Relaxed structures from a DFT study of interstitial H near the interface of SiO2 on relaxed Si0.75Ge0.25(001)

They can include metastable forms and reference structures, such as a clean host or a free molecule. Learned potentials proposed many of the starting structures, and made any amorphous part.

A periodic cell (Ge24H5O72Si112, net moment 1 μB), relaxed in r2SCAN:
213
Lattice="10.9898 0 0 0 10.9898 0 0.0872 0.6446 30.3031" pbc="T T T"
H 2.672 8.348 0.023
O 10.456 5.406 0.12
O 10.873 0.34 0.315
O 5.28 9.105 0.404
O 3.487 10.92 0.4
Ge 6.575 1.201 0.546
Ge 1.657 7.318 0.505
Si 4.653 4.7 0.684
Si 6.549 6.243 0.705
Si 0.937 1.496 0.807
Si 9.833 10.164 0.82
Si 9.46 4.384 0.893
Si 5.752 8.217 1.706
Si 2.705 0.375 1.808
Si 5.548 2.901 1.93
Si 2.83 5.705 1.855
Si 0.077 8.475 1.942
Si 8.17 0.206 2.054
Si 10.823 2.98 2.136
Si 8.149 5.64 2.28
Si 1.421 4.337 3.25
Si 4.173 7.101 3.21
Si 1.506 9.81 3.244
Si 4.109 1.601 3.264
Si 9.643 7.13 3.325
Si 6.905 9.661 3.268
Si 9.509 1.571 3.45
Si 6.868 4.142 3.48
Ge 5.467 0.107 4.6
Si 2.831 8.447 4.64
Ge 0.029 0.145 4.653
Si 2.763 2.966 4.651
Ge 5.45 5.647 4.678
Ge 0.018 5.683 4.663
Si 8.297 8.446 4.72
Si 8.245 2.9 4.873
Ge 6.838 1.479 6.125
Ge 1.399 1.581 6.062
Si 4.082 4.295 6.096
Si 9.644 4.311 6.121
Ge 6.901 7.041 6.072
Ge 1.424 7.086 6.056
Si 4.125 9.782 6.077
Si 9.643 9.789 6.102
Si 2.773 0.171 7.443
Si 5.501 8.434 7.441
Si 5.461 2.922 7.452
Si 11.003 2.939 7.466
Si 2.748 5.672 7.463
Si 8.269 5.665 7.473
Si 11.005 8.43 7.461
Si 8.275 11.132 7.481
Si 4.103 1.568 8.815
Si 9.623 1.562 8.81
Si 1.389 4.291 8.818
Si 6.885 4.267 8.794
Si 4.12 7.066 8.791
Si 9.614 7.064 8.813
Si 1.407 9.785 8.808
Si 6.891 9.771 8.812
Si 2.767 2.949 10.182
Si 8.266 2.928 10.168
Ge 10.959 5.639 10.188
Ge 5.48 5.653 10.16
Si 2.78 8.43 10.18
Si 8.249 8.428 10.176
Ge 5.504 11.174 10.18
Ge 11.001 11.155 10.194
Ge 1.41 1.594 11.608
Ge 6.911 1.588 11.615
Si 4.112 4.293 11.579
Si 9.577 4.265 11.593
Ge 1.399 7.028 11.573
Ge 6.875 7.053 11.579
Si 4.131 9.798 11.564
Si 9.593 9.774 11.557
Si 5.474 8.44 12.941
Si 10.94 8.389 12.89
Si 5.515 3.009 12.967
Si 10.97 2.955 12.978
Si 2.75 5.617 12.978
Si 8.215 5.632 12.956
Si 2.822 11.184 12.95
Si 8.291 11.151 12.97
Si 1.347 9.78 14.141
Si 4.225 1.603 14.309
Si 9.613 1.586 14.337
Si 9.612 6.968 14.268
Si 4.062 7.082 14.272
Si 6.93 9.736 14.283
Si 1.385 4.25 14.384
Si 6.817 4.387 14.411
Si 2.621 8.415 15.561
Si 8.307 8.36 15.633
Ge 11.025 11.123 15.635
Si 2.753 2.824 15.729
Si 8.242 2.988 15.674
Ge 5.637 11.16 15.662
Ge 11.018 5.694 15.777
Ge 5.383 5.848 15.805
Ge 3.705 10.152 16.72
Si 1.967 0.834 16.83
Si 3.488 4.773 16.833
Si 10.107 9.295 16.84
Si 0.859 7.648 16.936
Si 7.109 1.486 17.042
Si 6.867 7.235 17.131
Ge 9.729 4.129 17.183
H 10.751 3.082 17.65
O 8.368 0.821 17.89
H 5.436 3.928 17.894
O 7.499 6.093 18.096
O 6.341 8.397 18.177
H 3.913 9.803 18.188
O 9.767 9.676 18.418
O 1.818 0.754 18.49
Si 5.651 2.574 18.471
O 3.225 4.883 18.461
O 4.196 1.856 18.607
O 1.088 7.53 18.586
Si 8.704 5.408 18.925
Si 8.882 10.855 19.087
Si 2.842 1.566 19.447
O 9.695 6.602 19.441
O 0.784 5.125 19.531
Si 2.238 4.467 19.68
Si 0.302 6.66 19.704
Si 6.511 8.985 19.676
O 2.01 2.898 19.763
O 7.548 10.218 19.757
O 6.297 2.748 19.95
O 9.788 0.682 20.171
O 8.059 4.683 20.23
O 5.061 9.495 20.212
O 7.019 7.841 20.73
O 3.286 0.901 20.84
Si 6.71 4.031 20.844
O 5.484 5.089 20.832
O 3.944 7.252 20.983
O 2.875 4.914 21.085
O 0.646 7.171 21.195
Si 4.298 8.76 21.448
Si 4.181 5.742 21.515
Si 10.367 11.331 21.654
O 2.984 9.563 21.913
O 9.907 9.808 21.905
O 0.984 11.379 21.863
Si 2.567 11.128 22.067
O 6.983 3.454 22.31
Si 6.813 7.854 22.343
O 5.402 8.617 22.647
O 9.698 1.294 22.763
Si 0.599 6.88 22.782
O 6.818 6.352 22.922
O 10.984 5.427 23.141
O 4.244 5.693 23.131
O 7.984 8.598 23.117
Si 9.505 9.045 23.258
O 3.115 0.639 23.504
O 2.047 7.033 23.463
O 10.598 7.912 23.51
O 5.122 2.29 23.844
Si 6.552 3.023 23.801
O 9.671 3.483 24.088
Si 9.225 1.96 24.154
O 7.618 1.923 24.31
Si 3.239 6.297 24.254
Si 10.067 4.987 24.399
Si 7.149 5.89 24.449
O 9.496 9.969 24.549
Si 3.998 1.423 24.614
O 8.751 5.9 24.578
O 6.576 4.391 24.683
O 2.735 5.074 25.162
O 3.965 7.394 25.182
O 3.031 2.474 25.361
O 9.851 1.296 25.491
O 6.531 6.961 25.499
O 4.651 11.442 25.747
O 10.868 5.077 25.79
Si 10.106 10.723 25.802
O 0.712 10.481 25.959
Si 3.137 3.872 26.151
Si 5.192 7.535 26.229
O 5.293 9.079 26.702
O 4.592 4.098 26.816
Si 4.516 10.464 27.045
O 9.39 10.159 27.143
O 2.941 10.175 27.288
O 2.153 3.844 27.402
Si 10.569 5.038 27.37
Si 1.465 10.782 27.368
O 4.931 6.617 27.537
O 1.381 1.371 27.64
O 9.066 5.558 27.696
O 10.709 3.519 27.958
Si 5.134 5.07 27.987
O 6.687 4.656 28.138
O 0.645 6.053 28.064
Si 1.185 2.858 28.209
O 5.05 11.114 28.446
Si 10.046 9.61 28.519
O 0.63 10.043 28.54
O 10.08 8.016 28.713
Si 7.941 5.377 28.841
Si 0.231 7.006 29.311
O 4.398 4.899 29.421
O 7.391 6.772 29.509
H 7.37 2.367 29.611
O 9.223 10.257 29.743
O 1.577 2.891 29.768
O 8.547 4.432 30.027
Si 5.048 11.216 30.089

A periodic cell (Ge24H5O72Si112, charge +1), relaxed in r2SCAN:
213
Lattice="10.9898 0 0 0 10.9898 0 0.0872 0.6446 30.3031" pbc="T T T"
H 2.679 8.349 0.025
O 10.482 5.379 0.109
O 10.889 0.352 0.323
O 5.279 9.111 0.421
O 3.491 10.929 0.405
Ge 1.664 7.318 0.505
Ge 6.583 1.203 0.551
Si 4.657 4.7 0.692
Si 6.551 6.246 0.711
Si 0.946 1.509 0.827
Si 9.843 10.177 0.819
Si 9.467 4.383 0.89
Si 5.757 8.218 1.715
Si 2.714 0.38 1.816
Si 5.558 2.903 1.935
Si 2.835 5.707 1.86
Si 0.085 8.48 1.939
Si 8.178 0.21 2.06
Si 10.821 2.984 2.153
Si 8.161 5.645 2.278
Si 4.179 7.099 3.217
Si 1.514 9.81 3.246
Si 4.122 1.603 3.271
Si 1.428 4.339 3.257
Si 9.654 7.134 3.325
Si 6.917 9.661 3.273
Si 9.514 1.57 3.462
Si 6.882 4.145 3.479
Ge 5.478 0.107 4.604
Si 2.839 8.447 4.643
Ge 0.039 0.143 4.657
Si 2.775 2.967 4.656
Ge 5.461 5.645 4.679
Ge 0.027 5.686 4.667
Si 8.31 8.446 4.724
Si 8.252 2.903 4.881
Ge 6.849 1.478 6.131
Ge 1.411 1.579 6.064
Si 4.098 4.293 6.102
Si 9.656 4.312 6.123
Ge 6.913 7.038 6.073
Ge 1.435 7.087 6.061
Si 4.136 9.779 6.079
Si 9.656 9.787 6.107
Si 2.785 0.167 7.445
Si 5.514 8.431 7.441
Si 0.026 2.937 7.466
Si 5.476 2.919 7.461
Si 2.762 5.67 7.465
Si 8.281 5.663 7.476
Si 0.028 8.429 7.468
Si 8.288 11.132 7.484
Si 4.115 1.562 8.818
Si 9.639 1.559 8.813
Si 1.402 4.287 8.816
Si 6.907 4.262 8.802
Si 4.136 7.063 8.792
Si 9.625 7.062 8.817
Si 1.422 9.783 8.815
Si 6.903 9.767 8.811
Si 2.778 2.944 10.181
Si 8.292 2.923 10.18
Ge 5.497 5.649 10.159
Ge 10.973 5.634 10.187
Si 2.795 8.424 10.182
Si 8.261 8.429 10.177
Ge 5.517 11.165 10.181
Ge 11.014 11.154 10.199
Ge 1.427 1.591 11.615
Ge 6.928 1.577 11.612
Si 4.126 4.285 11.572
Si 9.611 4.259 11.607
Ge 1.41 7.022 11.571
Ge 6.891 7.047 11.579
Si 4.148 9.786 11.567
Si 9.607 9.771 11.559
Si 5.49 8.427 12.948
Si 10.952 8.383 12.889
Si 2.833 11.167 12.946
Si 5.527 2.999 12.957
Si 11.003 2.95 13.01
Si 2.763 5.603 12.969
Si 8.246 5.635 12.952
Si 8.306 11.145 12.974
Si 1.351 9.777 14.139
Si 4.242 1.584 14.295
Si 9.623 1.584 14.346
Si 9.637 6.962 14.278
Si 4.047 7.078 14.263
Si 6.954 9.718 14.285
Si 1.417 4.265 14.417
Si 6.833 4.386 14.382
Si 8.327 8.35 15.646
Si 2.622 8.415 15.558
Ge 11.03 11.117 15.64
Si 2.769 2.772 15.738
Si 8.259 3.015 15.674
Ge 5.642 11.132 15.657
Ge 11.032 5.701 15.805
Ge 5.439 5.888 15.761
Ge 3.723 10.121 16.732
Si 1.968 0.781 16.858
Si 3.981 4.404 16.939
Si 10.114 9.295 16.851
Si 7.17 1.445 16.991
Si 0.868 7.668 16.954
Ge 9.745 4.128 17.2
Si 6.894 7.237 17.158
H 5.266 3.665 17.638
H 10.752 3.064 17.655
O 8.423 0.829 17.868
O 7.49 6.065 18.115
O 6.345 8.387 18.2
H 3.934 9.747 18.191
O 3.215 4.979 18.264
O 9.764 9.662 18.43
O 1.803 0.676 18.522
Si 5.661 2.348 18.485
O 1.097 7.582 18.603
O 4.234 1.64 18.652
Si 8.72 5.407 18.938
Si 8.893 10.856 19.087
O 0.818 5.152 19.431
O 9.709 6.607 19.433
Si 2.816 1.522 19.455
O 2.086 2.939 19.521
Si 2.28 4.512 19.527
Si 0.318 6.672 19.695
Si 6.501 9.013 19.689
O 7.517 10.269 19.717
O 6.206 2.906 19.867
O 9.781 0.685 20.176
O 5.049 9.534 20.211
O 8.086 4.685 20.253
Si 6.689 4.122 20.839
O 5.522 5.233 20.789
O 7.024 7.902 20.761
O 3.192 1.006 20.918
O 2.944 4.904 20.928
O 3.883 7.305 20.955
O 0.666 7.119 21.197
Si 4.261 8.802 21.44
Si 4.167 5.796 21.463
Si 10.313 11.319 21.677
O 2.949 9.61 21.887
O 9.855 9.789 21.887
O 0.923 11.381 21.922
Si 2.508 11.155 22.122
O 6.875 3.458 22.273
Si 6.781 7.897 22.373
O 5.353 8.638 22.644
O 9.606 1.271 22.765
Si 0.574 6.848 22.789
O 6.794 6.389 22.934
O 10.98 5.388 23.146
O 4.184 5.694 23.071
O 7.927 8.656 23.17
Si 9.473 9.038 23.259
O 2.009 7.036 23.488
O 10.527 7.862 23.462
O 3.07 0.627 23.557
O 5.051 2.313 23.846
Si 6.481 3.042 23.788
O 9.627 3.467 24.07
Si 9.154 1.954 24.158
Si 3.222 6.289 24.242
O 7.545 1.941 24.286
Si 10.047 4.96 24.402
Si 7.134 5.905 24.457
O 9.558 9.96 24.541
O 8.736 5.885 24.568
Si 3.965 1.425 24.651
O 6.529 4.413 24.657
O 2.744 5.056 25.147
O 3.979 7.377 25.154
O 2.994 2.461 25.41
O 9.764 1.293 25.499
O 6.535 6.97 25.518
O 10.848 5.042 25.79
Si 10.098 10.734 25.813
O 4.657 11.451 25.761
O 0.709 10.558 25.975
Si 3.124 3.874 26.171
Si 5.181 7.532 26.232
O 5.267 9.077 26.701
O 4.585 4.089 26.825
O 9.385 10.136 27.139
Si 4.51 10.469 27.057
O 2.932 10.201 27.297
O 2.142 3.879 27.424
Si 10.56 5.046 27.375
Si 1.461 10.816 27.392
O 4.907 6.611 27.532
O 1.389 1.398 27.699
O 9.057 5.569 27.695
O 10.707 3.54 27.993
Si 5.127 5.068 27.993
O 0.634 6.085 28.037
O 6.683 4.664 28.136
Si 1.187 2.891 28.247
Si 10.04 9.613 28.527
O 0.623 10.046 28.54
O 5.056 11.108 28.457
Si 7.935 5.385 28.842
O 10.068 8.023 28.752
Si 0.234 7.01 29.311
O 4.399 4.9 29.431
O 7.383 6.778 29.511
H 7.381 2.369 29.618
O 9.223 10.284 29.742
O 1.585 2.935 29.804
O 8.542 4.441 30.029
Si 5.053 11.219 30.098

A periodic cell (Ge24H5O72Si112, net moment 1 μB), relaxed in r2SCAN:
213
Lattice="10.9898 0 0 0 10.9898 0 0.0872 0.6446 30.3031" pbc="T T T"
H 2.727 8.35 0.045
O 10.632 5.254 0.144
O 10.909 0.38 0.304
O 5.277 9.128 0.433
O 3.5 10.958 0.384
Ge 6.597 1.211 0.546
Ge 1.722 7.325 0.554
Si 4.685 4.709 0.704
Si 6.562 6.269 0.722
Si 0.949 1.544 0.834
Si 9.859 10.201 0.786
Si 9.498 4.369 0.899
Si 5.762 8.234 1.727
Si 2.728 0.406 1.801
Si 5.585 2.911 1.94
Si 2.869 5.7 1.891
Si 0.102 8.504 1.928
Si 8.196 0.211 2.052
Si 10.815 2.97 2.196
Si 8.196 5.667 2.263
Si 4.204 7.104 3.238
Si 1.53 9.831 3.239
Si 4.139 1.613 3.269
Si 1.437 4.338 3.27
Si 9.679 7.153 3.323
Si 6.933 9.67 3.276
Si 9.517 1.552 3.488
Si 6.919 4.16 3.472
Ge 5.494 0.117 4.607
Si 2.85 8.459 4.643
Ge 0.057 0.141 4.672
Si 2.79 2.969 4.662
Ge 5.494 5.649 4.687
Ge 0.044 5.7 4.672
Si 8.327 8.454 4.726
Si 8.264 2.909 4.889
Ge 6.858 1.489 6.139
Ge 1.429 1.583 6.074
Si 4.119 4.296 6.102
Si 9.673 4.319 6.127
Ge 6.937 7.045 6.082
Ge 1.451 7.098 6.067
Si 4.151 9.787 6.08
Si 9.671 9.788 6.118
Si 5.529 8.437 7.443
Si 2.801 0.17 7.453
Si 0.042 2.944 7.47
Si 5.486 2.923 7.473
Si 2.782 5.676 7.463
Si 8.299 5.667 7.485
Si 0.042 8.432 7.48
Si 8.3 11.139 7.486
Si 4.131 1.56 8.831
Si 9.65 1.567 8.814
Si 1.425 4.292 8.816
Si 6.918 4.27 8.809
Si 4.151 7.066 8.796
Si 9.642 7.062 8.829
Si 1.437 9.787 8.823
Si 6.917 9.773 8.814
Si 2.794 2.947 10.186
Si 8.3 2.928 10.182
Ge 10.999 5.636 10.191
Ge 5.51 5.658 10.172
Si 2.81 8.423 10.188
Si 8.272 8.433 10.181
Ge 0.035 11.162 10.2
Ge 5.532 11.16 10.196
Ge 1.439 1.595 11.615
Ge 6.939 1.583 11.62
Si 4.14 4.287 11.581
Si 9.629 4.262 11.599
Ge 1.429 7.023 11.584
Ge 6.903 7.061 11.592
Si 4.162 9.773 11.582
Si 9.619 9.776 11.56
Si 8.269 5.642 12.94
Si 10.964 8.388 12.89
Si 2.845 11.167 12.94
Si 5.536 2.999 12.968
Si 11.014 2.955 13.004
Si 2.776 5.601 12.985
Si 5.497 8.419 12.987
Si 8.319 11.149 12.974
Si 1.371 9.771 14.139
Si 4.23 1.586 14.298
Si 9.646 1.583 14.34
Si 4.077 7.035 14.313
Si 9.642 6.976 14.28
Si 6.957 9.747 14.303
Si 1.417 4.263 14.419
Si 6.87 4.393 14.367
Si 8.279 3.011 15.647
Si 2.645 8.412 15.563
Si 8.332 8.37 15.647
Ge 0.062 11.117 15.636
Si 2.778 2.807 15.734
Ge 5.67 11.191 15.677
Ge 0.054 5.719 15.801
Ge 5.469 5.806 15.795
H 5.299 2.894 16.557
Ge 3.743 10.139 16.711
Si 1.99 0.801 16.843
Si 10.126 9.306 16.854
Si 4.146 4.235 17.03
Si 0.885 7.678 16.965
Si 7.172 1.542 17.05
Si 6.886 7.251 17.142
Ge 9.751 4.135 17.174
H 10.759 3.075 17.635
O 8.47 0.895 17.857
O 7.527 6.123 18.117
O 3.239 5.077 18.166
O 6.316 8.4 18.183
H 3.921 9.74 18.166
Si 5.521 2.564 18.253
O 9.767 9.695 18.427
O 1.828 0.681 18.51
O 4.308 1.524 18.602
O 1.104 7.576 18.617
Si 8.728 5.408 18.923
Si 8.889 10.897 19.063
O 0.849 5.099 19.332
Si 2.896 1.519 19.4
O 2.22 2.962 19.412
Si 2.351 4.538 19.415
O 9.741 6.57 19.46
Si 6.474 9.076 19.648
O 5.961 3.198 19.675
Si 0.355 6.601 19.672
O 7.498 10.321 19.66
O 9.748 0.692 20.203
O 8.052 4.697 20.223
O 5.027 9.613 20.179
Si 6.586 4.234 20.731
O 2.983 4.936 20.838
O 7.012 8.009 20.759
O 3.187 1.064 20.912
O 5.55 5.466 20.854
O 3.785 7.411 20.862
O 0.755 6.924 21.198
Si 4.108 5.924 21.4
Si 4.205 8.881 21.379
Si 10.297 11.314 21.686
O 2.885 9.673 21.84
O 0.891 0.524 21.931
O 10.004 9.738 21.871
O 6.736 3.457 22.127
Si 2.471 11.223 22.096
Si 6.756 8.05 22.365
O 5.275 8.688 22.606
O 9.48 1.154 22.803
Si 0.427 6.646 22.753
O 6.896 6.56 22.949
O 4.036 5.883 23.009
O 10.93 5.148 23.135
O 10.095 7.483 23.114
O 7.845 8.962 23.121
Si 9.455 8.94 23.154
O 3.006 0.62 23.567
O 1.737 7.002 23.646
Si 6.352 3.111 23.652
O 5.007 2.243 23.758
Si 9.079 1.844 24.209
Si 3.095 6.342 24.246
O 7.519 2.195 24.252
O 9.949 3.169 24.398
Si 10.051 4.763 24.448
Si 7.054 5.883 24.41
O 6.198 4.507 24.465
O 9.929 9.552 24.536
Si 3.942 1.403 24.63
O 8.603 5.472 24.564
O 2.784 5.041 25.137
O 3.893 7.414 25.156
O 3.017 2.452 25.431
O 9.342 0.899 25.483
O 6.498 6.952 25.504
O 4.655 11.434 25.735
O 10.846 5.189 25.783
Si 10.067 10.496 25.799
O 0.663 10.704 26.023
Si 3.156 3.872 26.173
Si 5.13 7.525 26.204
O 5.229 9.066 26.695
O 4.611 4.06 26.851
Si 4.491 10.471 27.044
O 9.408 9.808 27.11
O 2.907 10.253 27.294
O 2.166 3.9 27.424
Si 10.581 5.132 27.368
Si 1.436 10.869 27.431
O 4.866 6.6 27.506
O 9.084 5.655 27.713
O 1.388 1.432 27.814
O 10.72 3.61 27.955
Si 5.143 5.074 27.99
O 0.672 6.148 28.04
O 6.712 4.712 28.115
Si 1.189 2.955 28.269
O 5.06 11.099 28.445
O 0.62 10.013 28.536
Si 10.053 9.528 28.564
Si 7.951 5.436 28.841
O 10.086 7.982 28.985
O 4.437 4.91 29.44
Si 0.312 6.974 29.393
O 7.377 6.816 29.513
H 7.399 2.391 29.619
O 9.233 10.332 29.697
O 1.549 3.041 29.835
O 8.563 4.484 30.019
Si 5.061 11.228 30.085

A periodic cell (Ge24H5O72Si112, net moment 1 μB), relaxed in r2SCAN:
213
Lattice="10.9898 0 0 0 10.9898 0 0.0872 0.6446 30.3031" pbc="T T T"
H 2.678 8.351 0.027
O 10.482 5.388 0.132
O 10.866 0.342 0.316
O 5.274 9.111 0.416
O 3.489 10.932 0.386
Ge 6.579 1.205 0.547
Ge 1.665 7.319 0.509
Si 4.655 4.704 0.688
Si 6.548 6.248 0.705
Si 0.928 1.499 0.804
Si 9.829 10.163 0.82
Si 9.462 4.382 0.894
Si 5.751 8.219 1.712
Si 2.705 0.382 1.796
Si 5.551 2.905 1.93
Si 2.833 5.707 1.86
Si 0.079 8.477 1.94
Si 8.169 0.207 2.057
Si 10.819 2.978 2.142
Si 8.152 5.644 2.276
Si 1.418 4.339 3.25
Si 4.173 7.103 3.215
Si 1.507 9.816 3.238
Si 4.107 1.604 3.259
Si 9.643 7.134 3.322
Si 6.904 9.664 3.271
Si 9.507 1.571 3.455
Si 6.871 4.148 3.477
Ge 5.464 0.113 4.598
Si 2.762 2.968 4.647
Si 2.829 8.453 4.638
Ge 0.031 0.147 4.652
Ge 5.452 5.649 4.678
Ge 0.017 5.688 4.662
Si 8.298 8.449 4.719
Si 8.244 2.906 4.874
Ge 6.834 1.486 6.123
Ge 1.4 1.586 6.06
Si 4.081 4.298 6.092
Si 9.644 4.318 6.119
Ge 6.902 7.046 6.071
Ge 1.422 7.094 6.054
Si 4.123 9.787 6.075
Si 9.643 9.793 6.1
Si 2.772 0.176 7.442
Si 5.501 8.44 7.437
Si 5.458 2.928 7.452
Si 11.003 2.945 7.462
Si 2.749 5.677 7.457
Si 8.269 5.671 7.472
Si 11.003 8.437 7.462
Si 8.274 11.139 7.475
Si 4.101 1.571 8.815
Si 9.621 1.569 8.802
Si 1.39 4.298 8.812
Si 6.882 4.276 8.791
Si 4.12 7.071 8.784
Si 9.611 7.072 8.814
Si 1.405 9.793 8.809
Si 6.89 9.778 8.807
Si 8.263 2.934 10.16
Si 2.765 2.957 10.178
Ge 10.961 5.647 10.182
Ge 5.482 5.667 10.16
Si 2.779 8.432 10.171
Si 8.246 8.441 10.175
Ge 5.504 11.175 10.18
Ge 10.996 11.167 10.191
Ge 1.404 1.608 11.605
Ge 6.914 1.592 11.609
Si 4.113 4.301 11.571
Si 9.575 4.273 11.579
Ge 1.399 7.035 11.569
Ge 6.871 7.073 11.584
Si 4.131 9.79 11.558
Si 9.591 9.785 11.556
Si 8.225 5.649 12.939
Si 10.941 8.4 12.885
Si 2.819 11.18 12.923
Si 5.516 3.015 12.955
Si 10.96 2.971 12.976
Si 2.75 5.621 12.971
Si 5.467 8.448 12.965
Si 8.29 11.158 12.972
Si 1.348 9.792 14.132
Si 4.216 1.592 14.27
Si 9.607 1.601 14.336
Si 9.614 6.982 14.265
Si 4.048 7.073 14.29
Si 6.924 9.76 14.303
Si 1.371 4.275 14.375
Si 6.827 4.407 14.381
Si 2.622 8.438 15.561
Si 8.3 8.368 15.635
Ge 11.032 11.145 15.627
Si 2.724 2.801 15.66
Si 8.241 3.02 15.664
Ge 5.638 11.21 15.679
Ge 11.018 5.723 15.782
Ge 5.406 5.841 15.793
Ge 3.724 10.162 16.718
Si 1.984 0.833 16.824
Si 10.092 9.329 16.825
Si 4.048 4.23 16.924
Si 0.847 7.695 16.935
Si 7.083 1.574 17.063
Si 6.879 7.225 17.144
Ge 9.742 4.14 17.171
H 10.763 3.081 17.612
O 8.336 0.885 17.913
O 7.518 6.09 18.114
O 3.207 4.81 18.235
O 6.336 8.378 18.191
H 3.922 9.805 18.185
H 5.593 4.103 18.37
O 9.749 9.726 18.396
O 1.857 0.749 18.485
Si 5.694 2.619 18.597
O 1.064 7.604 18.586
O 4.229 1.908 18.714
Si 8.72 5.387 18.933
Si 8.86 10.892 19.085
O 0.832 5.16 19.391
Si 2.835 1.584 19.468
Si 2.273 4.472 19.521
O 9.707 6.578 19.468
O 1.983 2.918 19.705
Si 0.321 6.665 19.677
Si 6.506 8.988 19.683
O 7.538 10.225 19.745
O 6.358 2.607 20.097
O 9.775 0.689 20.187
O 8.085 4.621 20.22
O 5.054 9.508 20.209
O 5.54 5.033 20.846
O 7.012 7.859 20.755
O 3.23 0.926 20.875
Si 6.762 3.966 20.89
O 2.937 4.944 20.902
O 4.021 7.25 21.01
O 0.693 7.123 21.177
Si 4.219 5.711 21.472
Si 4.305 8.778 21.458
Si 10.335 11.317 21.672
O 2.968 9.558 21.901
O 9.884 9.786 21.892
O 0.949 11.363 21.918
Si 2.538 11.118 22.091
O 7.059 3.487 22.388
Si 6.794 7.878 22.368
O 5.408 8.688 22.663
O 9.635 1.258 22.783
Si 0.622 6.846 22.765
O 6.737 6.381 22.958
O 11.01 5.392 23.125
O 4.19 5.586 23.084
O 7.989 8.573 23.147
Si 9.513 9.014 23.25
O 3.119 0.616 23.519
O 2.059 7.015 23.463
O 10.605 7.875 23.471
O 5.137 2.278 23.849
Si 6.558 3.034 23.852
O 9.738 3.442 24.114
Si 9.226 1.942 24.187
Si 3.254 6.254 24.227
O 7.624 1.954 24.396
Si 10.082 4.966 24.381
Si 7.14 5.893 24.46
O 8.745 5.857 24.506
O 9.539 9.927 24.548
Si 4.008 1.411 24.617
O 6.536 4.41 24.725
O 4.037 7.349 25.115
O 2.747 5.068 25.179
O 3.036 2.463 25.36
O 9.861 1.255 25.506
O 6.589 6.967 25.547
O 10.861 5.117 25.781
Si 10.124 10.684 25.807
O 4.658 11.434 25.754
O 0.73 10.452 25.975
Si 3.139 3.856 26.158
Si 5.21 7.518 26.219
O 5.276 9.062 26.697
O 4.589 4.062 26.84
O 9.398 10.118 27.143
Si 4.522 10.456 27.051
O 2.948 10.184 27.318
O 2.14 3.832 27.396
Si 10.562 5.052 27.359
Si 1.466 10.775 27.387
O 4.909 6.597 27.516
O 1.356 1.365 27.647
O 9.06 5.573 27.69
O 10.693 3.526 27.933
Si 5.129 5.059 27.99
O 6.685 4.66 28.142
O 0.645 6.053 28.065
Si 1.163 2.857 28.201
O 5.074 11.102 28.447
Si 10.047 9.595 28.53
O 0.631 10.032 28.556
O 10.079 8.004 28.745
Si 7.939 5.387 28.837
Si 0.242 6.997 29.322
O 4.395 4.903 29.427
O 7.386 6.78 29.506
H 7.377 2.371 29.614
O 9.218 10.257 29.743
O 1.548 2.903 29.762
O 8.552 4.443 30.021
Si 5.054 11.218 30.088
